Relaxed structures from a DFT study of Ga on Si's site next to vanadium (V, which isn't a vacancy) on Si's site in SiC (P63mc)

They can include metastable forms and reference structures, such as a clean host or a free molecule. Learned potentials proposed many of the starting structures, and made any amorphous part.

A periodic cell (C200GaSi198V, charge -2, net moment 2 μB), relaxed in HSE06:
400
Lattice="15.3638 0 0 -7.6819 13.3055 0 0 0 20.1123" pbc="T T T"
Si -0.001 0 0.001
Si 3.069 0 -0.001
Si 6.149 0 -0.001
Si 9.219 0 0.001
Si 12.291 0 0.001
Si -1.537 2.66 0.001
Si 1.535 2.66 0
Si 4.609 2.659 0.003
Si 7.683 2.66 0
Si 10.755 2.66 0.001
Si -3.073 5.321 0.001
Si -0.001 5.32 -0.002
Si 3.072 5.322 0.001
Si 6.146 5.322 0.001
Si 9.219 5.32 -0.002
Si -1.537 7.979 0
Si 1.536 7.985 0.001
Si 4.609 7.984 0.001
Si 7.682 7.985 0.001
Si 10.755 7.979 0
Si -3.073 10.643 0.023
Si 0.002 10.646 0
Si 3.073 10.646 0.001
Si 6.145 10.646 0.001
Si 9.215 10.646 0
C 3.064 0.005 1.871
C 6.154 0.005 1.871
C 9.22 0 1.884
C 12.291 0 1.885
C 15.362 0 1.884
C -1.537 2.66 1.884
C 1.534 2.661 1.882
C 4.609 2.66 1.885
C 7.683 2.661 1.882
C 10.755 2.66 1.884
C 0.001 5.316 1.877
C 3.073 5.321 1.884
C 6.145 5.321 1.884
C 9.217 5.316 1.877
C 12.291 5.319 1.882
C -1.534 7.971 1.87
C 1.539 7.984 1.881
C 4.609 7.984 1.884
C 7.679 7.984 1.881
C 10.752 7.971 1.87
C -3.073 10.643 1.913
C 0.009 10.647 1.872
C 3.075 10.645 1.883
C 6.143 10.645 1.883
C 9.209 10.647 1.872
Si 0 1.773 2.516
Si 3.069 1.773 2.519
Si 6.148 1.773 2.519
Si 9.218 1.773 2.516
Si 12.291 1.774 2.516
Si -1.537 4.435 2.516
Si 1.535 4.433 2.515
Si 4.609 4.433 2.516
Si 7.683 4.433 2.515
Si 10.755 4.435 2.516
Si -3.073 7.098 2.519
Si 0.003 7.09 2.513
Si 3.072 7.096 2.516
Si 6.146 7.096 2.516
Si 9.215 7.09 2.513
Si -4.633 9.741 2.526
Si -1.513 9.741 2.526
Si 1.537 9.759 2.52
Si 4.609 9.759 2.517
Si 7.681 9.759 2.52
Si -6.143 12.415 2.516
Si -3.073 12.444 2.522
Si -0.003 12.415 2.516
Si 3.072 12.418 2.517
Si 6.146 12.418 2.517
C -0.003 1.774 4.407
C 3.057 1.799 4.406
C 6.161 1.799 4.406
C 9.22 1.774 4.407
C 12.291 1.774 4.406
C -1.536 4.432 4.406
C 1.539 4.432 4.403
C 4.609 4.437 4.405
C 7.679 4.432 4.403
C 10.754 4.432 4.406
C -3.073 7.093 4.403
C 0.027 7.061 4.389
C 3.078 7.094 4.404
C 6.14 7.094 4.404
C 9.191 7.061 4.389
C -4.744 9.674 4.357
C -1.402 9.674 4.357
C 1.567 9.758 4.407
C 4.609 9.757 4.406
C 7.651 9.758 4.407
C -6.147 12.419 4.405
C 0.001 12.419 4.405
C 3.075 12.42 4.407
C 6.143 12.42 4.407
C -3.073 12.576 4.353
Si 3.075 0.019 5.026
Si 6.142 0.019 5.026
Si 12.291 0.001 5.028
Si -1.537 2.662 5.029
Si 1.533 2.668 5.029
Si 4.609 2.662 5.025
Si 7.685 2.668 5.029
Si 10.755 2.662 5.029
Si -3.073 5.33 5.029
Si 0.008 5.314 5.028
Si 3.073 5.321 5.025
Si 6.145 5.321 5.025
Si 9.21 5.314 5.028
Si -1.504 7.965 5.024
Si 1.538 7.98 5.024
Si 4.609 7.983 5.027
Si 7.679 7.98 5.024
Si 10.721 7.965 5.024
Si 0.01 10.629 5.025
Si 3.08 10.643 5.03
Si 6.138 10.643 5.03
Si 9.208 10.629 5.025
V -3.073 10.651 4.98
Si -7.678 13.303 5.028
Si 1.532 13.303 5.028
C -0.002 0.002 6.916
C 3.058 0.027 6.917
C 6.16 0.027 6.917
C 9.22 0.002 6.916
C 12.291 0.001 6.915
C -1.538 2.661 6.916
C 1.532 2.665 6.917
C 4.609 2.665 6.913
C 7.686 2.665 6.917
C 10.755 2.661 6.916
C -3.073 5.323 6.915
C 0.01 5.303 6.915
C 3.074 5.322 6.913
C 6.143 5.322 6.913
C 9.208 5.303 6.915
C -1.443 7.927 6.874
C 10.661 7.927 6.874
C 1.556 7.984 6.912
C 4.609 7.985 6.914
C 7.662 7.984 6.912
C 0.003 10.647 6.917
C 3.076 10.648 6.917
C 6.141 10.648 6.917
C 9.215 10.647 6.917
C -3.073 10.767 6.969
Si 1.536 0.894 7.542
Si 4.609 0.886 7.537
Si 7.682 0.894 7.542
Si 10.754 0.887 7.541
Si 13.828 0.887 7.541
Si 0.002 3.547 7.542
Si 3.072 3.548 7.539
Si 6.146 3.548 7.539
Si 9.216 3.547 7.542
Si 12.291 3.556 7.54
Si -1.522 6.216 7.531
Si 1.536 6.21 7.536
Si 4.609 6.21 7.538
Si 7.682 6.21 7.536
Si 10.74 6.216 7.531
Ga -3.073 8.878 7.534
Si 0 8.86 7.528
Si 3.076 8.87 7.539
Si 6.142 8.87 7.539
Si 9.218 8.86 7.528
Si -4.598 11.548 7.542
Si -1.548 11.548 7.542
Si 1.53 11.528 7.54
Si 4.609 11.533 7.543
Si 7.688 11.528 7.54
C 1.533 0.892 9.438
C 4.609 0.889 9.437
C 7.685 0.892 9.438
C 10.755 0.889 9.436
C 13.826 0.889 9.436
C -0.001 3.55 9.438
C 3.072 3.55 9.435
C 6.145 3.55 9.435
C 9.219 3.55 9.438
C 12.291 3.55 9.435
C -1.535 6.212 9.434
C 1.537 6.21 9.434
C 4.609 6.21 9.434
C 7.681 6.21 9.434
C 10.753 6.212 9.434
C -0.001 8.871 9.434
C 3.073 8.871 9.435
C 6.145 8.871 9.435
C 9.219 8.871 9.434
C 1.539 11.534 9.437
C 4.609 11.533 9.437
C 7.679 11.534 9.437
C -4.621 11.542 9.451
C -1.525 11.542 9.451
C -3.073 8.868 9.552
Si -3.073 5.331 10.047
Si 0 0.001 10.053
Si 6.147 -0.001 10.057
Si 9.217 0.001 10.053
Si 12.291 0.002 10.053
Si -1.538 2.664 10.052
Si 1.535 2.663 10.054
Si 4.609 2.659 10.052
Si 7.683 2.663 10.054
Si 10.755 2.664 10.052
Si -0.005 5.328 10.051
Si 3.071 5.324 10.051
Si 6.147 5.324 10.051
Si 9.222 5.328 10.051
Si -4.6 7.991 10.066
Si -1.546 7.991 10.066
Si 1.53 7.987 10.05
Si 4.609 7.985 10.052
Si 7.688 7.987 10.05
Si -6.143 10.645 10.052
Si -3.073 10.641 10.056
Si -0.003 10.645 10.052
Si 3.071 10.646 10.053
Si 6.147 10.646 10.053
Si -4.611 13.304 10.057
C 0 0.001 11.943
C 3.072 0.006 11.949
C 6.145 0.006 11.949
C 9.218 0.001 11.943
C 12.291 0.001 11.942
C -1.537 2.663 11.942
C 1.537 2.664 11.944
C 4.609 2.664 11.943
C 7.681 2.664 11.944
C 10.755 2.663 11.942
C -3.073 5.325 11.941
C 0.001 5.323 11.943
C 3.073 5.324 11.941
C 6.145 5.324 11.941
C 9.216 5.323 11.943
C 1.538 7.983 11.943
C 4.609 7.984 11.942
C 7.68 7.983 11.943
C 0.002 10.644 11.946
C 3.073 10.645 11.943
C 6.145 10.645 11.943
C 9.216 10.644 11.946
C -1.526 7.979 11.962
C 10.743 7.979 11.962
C -3.073 10.658 11.959
Si 0 1.775 12.568
Si 3.073 1.776 12.571
Si 6.145 1.776 12.571
Si 9.218 1.775 12.568
Si 12.291 1.776 12.568
Si -1.537 4.439 12.567
Si 1.536 4.437 12.568
Si 4.609 4.437 12.568
Si 7.682 4.437 12.568
Si 10.755 4.439 12.567
Si -3.073 7.101 12.571
Si 0.002 7.097 12.576
Si 3.072 7.098 12.568
Si 6.146 7.098 12.568
Si 9.216 7.097 12.576
Si -4.607 9.759 12.571
Si -1.539 9.759 12.571
Si 1.535 9.757 12.57
Si 4.609 9.758 12.568
Si 7.683 9.757 12.57
Si -6.144 12.418 12.569
Si -3.073 12.422 12.576
Si -0.002 12.418 12.569
Si 3.072 12.419 12.568
Si 6.146 12.419 12.568
C 0 1.775 14.462
C 3.073 1.776 14.465
C 6.145 1.776 14.465
C 9.218 1.775 14.462
C 12.291 1.775 14.461
C -1.536 4.436 14.462
C 1.537 4.436 14.462
C 4.609 4.436 14.462
C 7.681 4.436 14.462
C 10.754 4.436 14.462
C -3.073 7.096 14.467
C 0.004 7.095 14.469
C 3.073 7.097 14.462
C 6.144 7.097 14.462
C 9.214 7.095 14.469
C -4.61 9.759 14.467
C -1.536 9.759 14.467
C 1.537 9.757 14.464
C 4.609 9.757 14.462
C 7.681 9.757 14.464
C -6.146 12.42 14.464
C -3.073 12.423 14.47
C 0 12.42 14.464
C 3.073 12.419 14.462
C 6.145 12.419 14.462
Si 0 0.001 15.082
Si 3.073 0.001 15.086
Si 6.145 0.001 15.086
Si 9.218 0.001 15.082
Si 12.291 0 15.082
Si -1.537 2.662 15.081
Si 1.537 2.662 15.082
Si 4.609 2.663 15.084
Si 7.681 2.662 15.082
Si 10.754 2.662 15.081
Si -3.073 5.323 15.082
Si 0.001 5.323 15.084
Si 3.073 5.323 15.083
Si 6.145 5.323 15.083
Si 9.217 5.323 15.084
Si -4.61 7.984 15.084
Si -1.536 7.984 15.084
Si 1.537 7.983 15.085
Si 4.609 7.984 15.083
Si 7.68 7.983 15.085
Si -6.145 10.645 15.084
Si -3.073 10.646 15.085
Si -0.001 10.645 15.084
Si 3.072 10.644 15.082
Si 6.145 10.644 15.082
C -0.001 0.001 16.967
C 3.072 0 16.971
C 6.146 0 16.971
C 9.219 0.001 16.967
C 12.291 0 16.968
C -1.537 2.661 16.967
C 1.536 2.662 16.968
C 4.609 2.662 16.969
C 7.682 2.662 16.968
C 10.755 2.661 16.967
C -3.073 5.321 16.967
C 0 5.321 16.969
C 3.073 5.322 16.969
C 6.145 5.322 16.969
C 9.217 5.321 16.969
C -4.609 7.983 16.97
C -1.537 7.983 16.97
C 1.537 7.984 16.97
C 4.609 7.984 16.969
C 7.68 7.984 16.97
C -6.146 10.645 16.97
C -3.073 10.645 16.971
C 0 10.645 16.97
C 3.073 10.645 16.968
C 6.145 10.645 16.968
Si 1.535 0.887 17.598
Si 4.609 0.887 17.6
Si 7.683 0.887 17.598
Si 10.755 0.887 17.598
Si 13.827 0.887 17.598
Si -0.001 3.547 17.598
Si 3.072 3.548 17.599
Si 6.145 3.548 17.599
Si 9.218 3.547 17.598
Si 12.291 3.548 17.598
Si -1.537 6.208 17.597
Si 1.536 6.209 17.599
Si 4.609 6.21 17.599
Si 7.682 6.209 17.599
Si 10.755 6.208 17.597
Si -3.073 8.872 17.603
Si 0 8.87 17.6
Si 3.073 8.871 17.599
Si 6.145 8.871 17.599
Si 9.218 8.87 17.6
Si -4.608 11.53 17.603
Si -1.538 11.53 17.603
Si 1.537 11.532 17.598
Si 4.609 11.532 17.598
Si 7.681 11.532 17.598
C 1.533 0.888 19.485
C 4.609 0.887 19.488
C 7.685 0.888 19.485
C 10.755 0.887 19.488
C 13.826 0.887 19.488
C -0.001 3.546 19.486
C 3.072 3.547 19.489
C 6.145 3.547 19.489
C 9.219 3.546 19.486
C 12.291 3.546 19.488
C -1.537 6.205 19.484
C 1.536 6.209 19.489
C 4.609 6.209 19.49
C 7.682 6.209 19.489
C 10.755 6.205 19.484
C -3.073 8.871 19.492
C 0 8.87 19.487
C 3.073 8.871 19.488
C 6.144 8.871 19.488
C 9.217 8.87 19.487
C -4.608 11.53 19.492
C -1.538 11.53 19.492
C 1.539 11.533 19.485
C 4.609 11.532 19.488
C 7.679 11.533 19.485

A periodic cell (C200GaSi198V), relaxed in DD-r2SCAN (15.1% exact exchange):
400
Lattice="15.3472 0 0 -7.6736 13.291 0 0 0 20.0951" pbc="T T T"
Si 3.069 5.318 -0.001
Si 6.138 5.317 -0.001
Si 9.206 5.318 -0.001
Si 1.534 7.976 -0.002
Si 4.603 7.975 -0.001
Si 7.672 7.975 -0.001
Si 3.068 10.633 -0.002
Si 6.138 10.632 -0.001
C 3.068 0.001 1.883
C 6.137 0.001 1.881
C 1.535 2.661 1.882
C 4.602 2.66 1.882
C 7.669 2.66 1.878
C 10.737 2.66 1.882
C 13.809 2.66 1.892
C 0.001 5.319 1.883
C 3.069 5.318 1.884
C 6.137 5.318 1.883
C 9.206 5.318 1.883
C 12.273 5.321 1.882
C -1.534 7.978 1.879
C 1.534 7.976 1.883
C 4.603 7.975 1.884
C 7.672 7.975 1.883
C 10.739 7.978 1.878
C -3.071 10.634 1.881
C -0.001 10.633 1.881
C 3.068 10.633 1.883
C 6.137 10.633 1.884
C 9.206 10.634 1.882
C 1.533 13.289 1.879
C 4.602 13.289 1.883
C 7.672 13.289 1.882
Si 0.007 1.768 2.493
Si 3.071 1.772 2.511
Si 6.137 1.773 2.51
Si 9.198 1.769 2.505
Si 12.265 1.768 2.496
Si -1.537 4.444 2.496
Si 1.536 4.433 2.512
Si 4.604 4.431 2.512
Si 7.672 4.431 2.512
Si 10.738 4.433 2.515
Si -3.072 7.099 2.505
Si -0.001 7.094 2.511
Si 3.069 7.09 2.513
Si 6.138 7.089 2.513
Si 9.207 7.09 2.512
Si -4.606 9.749 2.51
Si -1.536 9.749 2.51
Si 1.533 9.748 2.512
Si 4.602 9.746 2.513
Si 7.673 9.746 2.512
Si -6.138 12.403 2.511
Si -3.07 12.405 2.511
Si -0.003 12.405 2.51
Si 3.065 12.403 2.511
Si 6.137 12.402 2.512
C 0.047 1.745 4.387
C 12.227 1.744 4.391
C 3.076 1.772 4.401
C 6.134 1.771 4.399
C 9.188 1.765 4.384
C 1.538 4.433 4.403
C 4.605 4.431 4.403
C 7.671 4.431 4.402
C 10.739 4.433 4.403
C -1.536 4.489 4.391
C -3.074 7.11 4.384
C 0.002 7.097 4.402
C 3.07 7.09 4.403
C 6.138 7.089 4.403
C 9.207 7.091 4.402
C 1.533 9.748 4.402
C 4.603 9.746 4.403
C 7.673 9.746 4.403
C -4.605 9.752 4.399
C -1.535 9.751 4.399
C -6.135 12.4 4.401
C -3.071 12.406 4.4
C -0.004 12.403 4.399
C 3.063 12.399 4.402
C 6.138 12.401 4.403
Si 6.137 0 5.023
Si 1.559 2.668 5.036
Si 4.608 2.66 5.026
Si 7.664 2.658 5.025
Si 10.699 2.662 5.038
V 13.808 2.661 4.989
Si 0.019 5.334 5.038
Si 3.076 5.321 5.027
Si 6.139 5.317 5.026
Si 9.204 5.319 5.029
Si 12.253 5.353 5.038
Si -4.609 7.983 5.025
Si -1.537 7.983 5.025
Si 1.538 7.979 5.027
Si 4.605 7.974 5.026
Si 7.673 7.974 5.026
Si -3.07 10.635 5.023
Si -0.003 10.634 5.024
Si 3.067 10.628 5.027
Si 6.138 10.625 5.027
Si 9.209 10.628 5.026
Si -4.602 13.29 5.025
Si 1.526 13.289 5.025
Si 4.598 13.266 5.038
Si 7.677 13.265 5.036
C -1.423 2.594 6.843
C 3.071 -0.001 6.907
C 6.136 -0.001 6.906
C 10.649 2.604 6.872
C 1.559 2.658 6.911
C 4.605 2.659 6.908
C 7.653 2.657 6.907
C 0.003 5.323 6.911
C 3.072 5.318 6.91
C 6.138 5.317 6.909
C 9.209 5.316 6.909
C -3.069 5.425 6.872
C -4.614 7.993 6.907
C -1.526 7.993 6.906
C 1.536 7.977 6.909
C 4.604 7.975 6.909
C 7.673 7.975 6.909
C -6.139 10.632 6.908
C -3.07 10.636 6.906
C -0.001 10.633 6.907
C 3.068 10.63 6.909
C 6.138 10.63 6.91
C -7.661 13.27 6.911
C 1.523 13.274 6.906
C 4.6 13.286 6.911
Si 1.541 0.882 7.539
Si 4.605 0.886 7.537
Si 7.67 0.885 7.535
Si 10.722 0.885 7.531
Si 13.824 0.855 7.529
Si 3.083 3.547 7.542
Si 6.135 3.544 7.538
Si 9.197 3.533 7.531
Si 0.032 3.55 7.529
Ga 12.249 3.561 7.529
Si -1.545 6.221 7.531
Si 1.538 6.208 7.542
Si 4.607 6.204 7.539
Si 7.677 6.201 7.538
Si 10.747 6.219 7.531
Si -3.07 8.865 7.535
Si 0.001 8.867 7.537
Si 3.07 8.86 7.539
Si 6.139 8.858 7.539
Si 9.207 8.864 7.538
Si -4.604 11.518 7.537
Si -1.535 11.519 7.536
Si 1.53 11.515 7.537
Si 4.601 11.514 7.542
Si 7.678 11.506 7.542
C 1.536 0.885 9.426
C 4.604 0.886 9.427
C 7.673 0.886 9.426
C 10.741 0.886 9.424
C 13.815 0.887 9.419
C 0.001 3.542 9.419
C 3.072 3.545 9.429
C 6.139 3.544 9.428
C 9.21 3.542 9.426
C -1.536 6.204 9.424
C 1.536 6.203 9.429
C 4.605 6.203 9.428
C 7.674 6.202 9.427
C 10.746 6.202 9.426
C -3.069 8.862 9.426
C 0.001 8.862 9.427
C 3.07 8.86 9.428
C 6.139 8.86 9.428
C 9.208 8.86 9.428
C -4.604 11.519 9.427
C -1.535 11.519 9.426
C 1.534 11.518 9.427
C 4.604 11.517 9.429
C 7.674 11.516 9.429
C 12.285 3.54 9.521
Si 0 0 10.047
Si 3.071 -0.001 10.048
Si 6.14 0 10.047
Si 9.209 0.002 10.046
Si 12.275 0.003 10.042
Si 1.535 2.658 10.047
Si 4.607 2.658 10.049
Si 7.678 2.659 10.047
Si -0.004 5.318 10.042
Si 3.07 5.317 10.05
Si 6.141 5.316 10.048
Si 9.213 5.314 10.044
Si -4.602 7.971 10.047
Si -1.536 7.973 10.046
Si 1.534 7.976 10.049
Si 4.605 7.974 10.049
Si 7.675 7.973 10.048
Si -6.138 10.631 10.049
Si -3.069 10.632 10.047
Si 0 10.633 10.048
Si 3.068 10.633 10.049
Si 6.139 10.632 10.05
Si 10.751 2.66 10.058
Si 13.808 2.661 10.058
Si 12.28 5.309 10.058
C 0.001 0 11.931
C 3.07 0 11.932
C 6.139 0 11.932
C 9.207 0 11.932
C 12.279 0.001 11.929
C -1.524 2.652 11.945
C 1.535 2.658 11.931
C 4.605 2.658 11.933
C 7.673 2.657 11.933
C 10.736 2.654 11.946
C -3.069 5.325 11.946
C 0 5.315 11.929
C 3.07 5.317 11.933
C 6.139 5.316 11.932
C 9.209 5.316 11.931
C -4.604 7.976 11.933
C -1.535 7.976 11.932
C 1.535 7.975 11.933
C 4.604 7.975 11.933
C 7.674 7.974 11.932
C -6.138 10.633 11.933
C -3.069 10.633 11.932
C 0 10.633 11.932
C 3.069 10.633 11.933
C 6.139 10.633 11.933
Si 0.003 1.771 12.566
Si 3.07 1.772 12.559
Si 6.14 1.772 12.56
Si 9.207 1.771 12.565
Si 12.278 1.774 12.562
Si -1.536 4.429 12.562
Si 1.534 4.43 12.559
Si 4.605 4.431 12.56
Si 7.675 4.43 12.559
Si 10.744 4.43 12.562
Si -3.069 7.09 12.565
Si -0.001 7.088 12.558
Si 3.069 7.089 12.56
Si 6.139 7.088 12.56
Si 9.21 7.087 12.559
Si -4.604 9.746 12.56
Si -1.535 9.747 12.559
Si 1.534 9.747 12.56
Si 4.604 9.747 12.56
Si 7.674 9.746 12.56
Si -6.139 12.404 12.559
Si -3.069 12.405 12.559
Si 0 12.405 12.559
Si 3.07 12.407 12.558
Si 6.138 12.406 12.559
C 0.003 1.771 14.456
C 3.069 1.772 14.45
C 6.138 1.772 14.451
C 9.206 1.771 14.455
C 12.278 1.772 14.453
C -1.534 4.43 14.453
C 1.534 4.43 14.45
C 4.604 4.431 14.45
C 7.673 4.43 14.451
C 10.742 4.431 14.454
C -3.07 7.092 14.455
C -0.001 7.088 14.45
C 3.069 7.089 14.45
C 6.139 7.089 14.45
C 9.208 7.089 14.451
C -4.605 9.747 14.451
C -1.535 9.747 14.45
C 1.534 9.747 14.45
C 4.604 9.747 14.45
C 7.673 9.747 14.45
C -6.139 12.405 14.45
C -3.07 12.405 14.45
C -0.001 12.405 14.45
C 3.069 12.406 14.45
C 6.139 12.405 14.45
Si 0 0 15.072
Si 3.069 0 15.07
Si 6.138 0 15.07
Si 9.207 0 15.071
Si 12.278 0 15.07
Si -1.534 2.658 15.071
Si 1.535 2.658 15.072
Si 4.604 2.658 15.07
Si 7.673 2.658 15.071
Si 10.742 2.658 15.071
Si -3.07 5.317 15.071
Si 0 5.316 15.071
Si 3.069 5.317 15.07
Si 6.139 5.317 15.07
Si 9.208 5.317 15.071
Si -4.605 7.976 15.071
Si -1.535 7.976 15.071
Si 1.534 7.975 15.07
Si 4.604 7.975 15.07
Si 7.674 7.975 15.07
Si -6.139 10.633 15.07
Si -3.07 10.633 15.07
Si -0.001 10.633 15.07
Si 3.069 10.633 15.07
Si 6.139 10.633 15.07
C -0.001 0 16.957
C 3.069 0.001 16.955
C 6.138 0 16.955
C 9.208 0 16.956
C 12.277 0 16.956
C -1.535 2.659 16.957
C 1.535 2.659 16.957
C 4.603 2.659 16.955
C 7.672 2.659 16.956
C 10.742 2.659 16.956
C -3.07 5.317 16.956
C 0 5.317 16.956
C 3.069 5.317 16.955
C 6.138 5.317 16.955
C 9.207 5.317 16.956
C -4.606 7.976 16.956
C -1.535 7.976 16.956
C 1.534 7.975 16.955
C 4.603 7.975 16.955
C 7.673 7.975 16.955
C -6.14 10.634 16.955
C -3.07 10.634 16.955
C -0.001 10.633 16.954
C 3.069 10.633 16.955
C 6.138 10.633 16.955
Si 1.534 0.886 17.582
Si 4.603 0.887 17.582
Si 7.673 0.886 17.582
Si 10.742 0.886 17.582
Si 13.811 0.886 17.582
Si -0.001 3.545 17.582
Si 3.069 3.545 17.582
Si 6.138 3.545 17.582
Si 9.207 3.545 17.582
Si 12.276 3.545 17.582
Si -1.535 6.204 17.582
Si 1.534 6.203 17.582
Si 4.604 6.203 17.583
Si 7.673 6.203 17.583
Si 10.742 6.203 17.582
Si -3.07 8.862 17.582
Si 0 8.862 17.582
Si 3.069 8.861 17.582
Si 6.138 8.861 17.583
Si 9.207 8.861 17.582
Si -4.605 11.519 17.582
Si -1.535 11.519 17.582
Si 1.534 11.519 17.582
Si 4.603 11.519 17.582
Si 7.673 11.519 17.582
C 1.533 0.887 19.474
C 4.603 0.887 19.473
C 7.672 0.887 19.472
C 10.742 0.886 19.473
C 13.811 0.887 19.475
C -0.001 3.545 19.475
C 3.069 3.546 19.473
C 6.136 3.546 19.472
C 9.206 3.546 19.473
C 12.276 3.545 19.474
C -1.536 6.204 19.473
C 1.534 6.204 19.473
C 4.603 6.203 19.473
C 7.672 6.203 19.473
C 10.741 6.204 19.473
C -3.071 8.862 19.472
C 0 8.862 19.472
C 3.069 8.861 19.473
C 6.138 8.861 19.473
C 9.206 8.862 19.472
C -4.606 11.52 19.473
C -1.536 11.519 19.472
C 1.534 11.518 19.472
C 4.603 11.519 19.473
C 7.672 11.519 19.473
Si -0.001 -0.001 20.09
Si 3.069 0 20.093
Si 6.138 0 20.093
Si 9.206 -0.001 20.091
Si 12.275 -0.001 20.091
Si 1.535 2.66 20.09
Si 4.603 2.659 20.093
Si 7.67 2.659 20.091
Si 10.739 2.659 20.091
Si 13.81 2.66 20.088
Si -3.072 5.319 20.091
Si 0 5.319 20.091
Si -4.607 7.977 20.091
Si -1.535 7.977 20.091
Si -6.14 10.633 20.093
Si -3.07 10.634 20.093
Si -0.001 10.633 20.093
